Calculated properties

Calculations on HgGaBr4 (#2) (biaxial ε∥ = +3%, (001) plane) with GW (G₀W₀@PBE) yield a computed band gap of 4.23 eV.
Calculations on Nb3Ru6Ti2Al (#71) with r2SCAN meta-GGA (remark: doubtful: the average over energy may be far from the value at the Fermi level itself, and can even change the other way) yield an electronic density of states near the Fermi level (within about 0.4 eV) of 0.790 states/eV per atom.
With PBEsol+DMFT, we obtain for CoNi2AuIn2 (P-4m2) (remark: not the ground state) a computed band gap of 0.00 eV.
Calculations on Pb3SnS4 (C2/c) with AM05 yield a computed band gap of 0.15 eV.
Calculations on CrTiSiC3 (#156) with PET-OMat-S (machine-learned potential) yield an enthalpy of formation of 0.09 eV per atom.
With r2SCAN meta-GGA, we obtain for Nb4CoPt3Al4 (Pm) (-2.4% uniaxial strain along [010]) a longest center-to-vertex distance in the Pt coordination polyhedron of 2.546 Å and a mean strain normal to the load axis of 1.079 %.
With DFT (PBEsol), we obtain for ZrTa2Fe3 (#123) (spin polarisation off) a cell length a of 3.001 Å, a unit-cell parameter c of 9.595 Å, a theoretical density of 11.93 g/cm^3 and an average nearest-neighbour interatomic distance of 2.599 Å.
Calculations on V5Mo3 (#123) (ε_[001] = -1.2%, uniaxial) with DFT (PBEsol) yield a cell volume per atom of 13.7 Å³/atom.